clean (100) surface of TiN, C atom (bonded to H, O and C, and to Ti of the surface) of intact adsorbed MeCHO, surface coverage 0.86 nm⁻²
functional: r2SCAN on r2SCAN+rVV10 geometries
ground-state q_Bader(C): 0.25 e
Bader charge on C in the core-hole state, including the charge of the hole: -0.59 e
extra electrons in the adsorbate's Bader volumes with the core hole relative to the ground state (overestimate of charge transfer): 0.60

clean (100) surface of MgO, C atom (in C5H7O2; bonded to H and 2 C) of reacted acetylacetone (enol) (split into C5H7O2 (on Mg) and H (on O)), surface coverage 0.71 nm⁻²
functional: r2SCAN on r2SCAN+rVV10 geometries
remark: other products may be lower
ground-state q_Bader(C): 0.16 e
Bader charge on C in the core-hole state, including the charge of the hole: -1.26 e
extra electrons in the adsorbate's Bader volumes with the core hole relative to the ground state (overestimate of charge transfer): 0.08

gaseous propene, C atom (bonded to 2 H and C), molecule in vacuo
functional: r2SCAN on r2SCAN+rVV10 geometries
ground-state q_Bader(C): 0.07 e
Bader charge on C in the core-hole state, including the charge of the hole: -1.22 e

clean (110) surface of NiAl, C atom (bonded to H and 2 C, and to Ni of the surface; one of 4 alike) of intact adsorbed CpH, surface coverage 1.08 nm⁻²
functional: r2SCAN on r2SCAN+rVV10 geometries
ground-state q_Bader(C): -0.19 e
Bader charge on C in the core-hole state, including the charge of the hole: -1.18 e
extra electrons in the adsorbate's Bader volumes with the core hole relative to the ground state (overestimate of charge transfer): 0.83
difference between the highest and lowest initial-state C 1s shifts of like atoms: 0.26 eV

bare Rh(111), C atom (bonded to 2 H and 2 C; C-C 1.52 Å) of intact adsorbed BuSH, coverage 1.01 per nm²
functional: r2SCAN on r2SCAN+rVV10 geometries
remark: at best metastable, as a reacted form is lower
ground-state q_Bader(C): 0.04 e
Bader charge on C in the core-hole state, including the charge of the hole: -1.07 e
extra electrons in the adsorbate's Bader volumes with the core hole relative to the ground state (overestimate of charge transfer): 0.42

bare Ru(0001) slab, C atom (in CH3; bonded to 3 H, and to 3 Ru of the surface) of the adsorbed product of the step InMe3 → InMe2* + Me*, surface coverage 0.99 nm⁻²
functional: r2SCAN on r2SCAN+rVV10 geometries
remark: the product may have lower forms
ground-state q_Bader(C): -0.45 e
Bader charge on C in the core-hole state, including the charge of the hole: -1.20 e
extra electrons in the adsorbate's Bader volumes with the core hole relative to the ground state (overestimate of charge transfer): 0.71

2×1-reconstructed Si(100) slab with both atoms of every dimer singly F-terminated, C atom (in C2H5; bonded to 2 H and C, and to Si of the surface) of reacted GaEt3 (split into C4H10FGa (with F from the slab, with no bond to the surface) and C2H5 (on Si)), surface coverage 0.85 nm⁻²
functional: r2SCAN on r2SCAN+rVV10 geometries
remark: other products may be lower
ground-state q_Bader(C): -0.68 e
Bader charge on C in the core-hole state, including the charge of the hole: -1.39 e
extra electrons in the adsorbate's Bader volumes with the core hole relative to the ground state (overestimate of charge transfer): 0.30

alpha-quartz SiO2(0001) bearing 9.7 geminal silanol groups per square nanometer, C atom (in CH2; bonded to 2 H, and to O and Si of the surface) of reacted CH2 (turned into CH3O (with OH from the slab, on Si)), surface coverage 0.70 nm⁻²
functional: r2SCAN on r2SCAN+rVV10 geometries
remark: other products may be lower
ground-state q_Bader(C): -0.16 e
Bader charge on C in the core-hole state, including the charge of the hole: -0.86 e
extra electrons in the adsorbate's Bader volumes with the core hole relative to the ground state (overestimate of charge transfer): 0.71

p(2×1)-O/Mo(110) (0.5 ML, threefold hollow), C atom (in C2H5; bonded to 3 H and C) of reacted GaEt3 (split into C4H10Ga (on O) and C2H5 (on Mo)), surface coverage 0.89 nm⁻²
functional: r2SCAN on r2SCAN+rVV10 geometries
remark: other products may be lower
ground-state q_Bader(C): -0.01 e
Bader charge on C in the core-hole state, including the charge of the hole: -1.13 e
extra electrons in the adsorbate's Bader volumes with the core hole relative to the ground state (overestimate of charge transfer): 0.45

pristine (0001) facet of β-phase Si3N4, C atom (in C3H8Si; bonded to 2 H and Si, and to Si of the surface) of reacted SiMe3Cl (split into C3H8Si (on N and Si), H (on N) and Cl (on Si)), surface coverage 0.67 nm⁻²
functional: r2SCAN on r2SCAN+rVV10 geometries
remark: the surface is metastable, as it has a lower form; other products may be lower
ground-state q_Bader(C): -1.45 e
Bader charge on C in the core-hole state, including the charge of the hole: -1.72 e
extra electrons in the adsorbate's Bader volumes with the core hole relative to the ground state (overestimate of charge transfer): 0.25

p(2×2) asymmetric-dimer reconstruction of clean Ge(100), C atom (bonded to H and 2 O) of intact adsorbed HCOOH, surface coverage 0.78 nm⁻²
functional: r2SCAN on r2SCAN+rVV10 geometries
remark: less sure, as electrons probably drifted into a level that the hole pulls down
Bader charge on C in the core-hole state, including the charge of the hole: 0.41 e
extra electrons in the adsorbate's Bader volumes with the core hole relative to the ground state (overestimate of charge transfer): 0.73

hydroxylated hexagonal La2O3(0001), with 10.0 OH per nm², C atom (in C3H9Si; bonded to 3 H and Si; one of 3 alike) of the adsorbed product of the step O-H* + SiMe3(NMe2) → O-SiMe3* + HNMe2, coverage 0.83 per nm²
functional: r2SCAN on r2SCAN+rVV10 geometries
remark: one of several forms of this termination; the surface is metastable, as it has a lower form; the product may have lower forms; a little less sure, as it converged slowly
Bader charge on C in the core-hole state, including the charge of the hole: -1.40 e
extra electrons in the adsorbate's Bader volumes with the core hole relative to the ground state (overestimate of charge transfer): 0.10

clean (010) face of orthorhombic NiSi (Pnma, shortest axis b), C atom (bonded to 3 H and Si) of intact adsorbed SiMeCl3, surface coverage 0.89 nm⁻²
functional: r2SCAN on r2SCAN+rVV10 geometries
remark: the thin slab distorts; the surface is metastable, as it has a lower form; at best metastable, as a reacted form is lower
ground-state q_Bader(C): -0.76 e
Bader charge on C in the core-hole state, including the charge of the hole: -1.41 e
extra electrons in the adsorbate's Bader volumes with the core hole relative to the ground state (overestimate of charge transfer): 0.59

OH-covered 4H-SiC (0001) face (one OH per topmost silicon atom), C atom (bonded to 3 H and C; one of 3 alike) of intact adsorbed AlEt3, surface coverage 1.02 nm⁻²
functional: r2SCAN on r2SCAN+rVV10 geometries
remark: an idealized termination
ground-state q_Bader(C): 0.06 e
Bader charge on C in the core-hole state, including the charge of the hole: -1.06 e
extra electrons in the adsorbate's Bader volumes with the core hole relative to the ground state (overestimate of charge transfer): 0.07
difference between the highest and lowest initial-state C 1s shifts of like atoms: 0.15 eV

amorphous Al2O3 with 7.2 OH per nm², C atom (bonded to 3 H and F) of intact adsorbed CH3F, coverage 0.90 per nm²
functional: r2SCAN on r2SCAN+rVV10 geometries
remark: one small patch, and a learned potential made the glass; the surface is metastable, as it has a lower form
ground-state q_Bader(C): 0.41 e

gaseous trimethoxy(phenyl)silane (SiPh(OMe)3), C atom (bonded to H and 2 C; C-C 1.39 Å; the lower in binding energy of 2 such; one of 2 alike), molecule in vacuo
functional: r2SCAN on r2SCAN+rVV10 geometries
ground-state q_Bader(C): 0.05 e
Bader charge on C in the core-hole state, including the charge of the hole: -1.25 e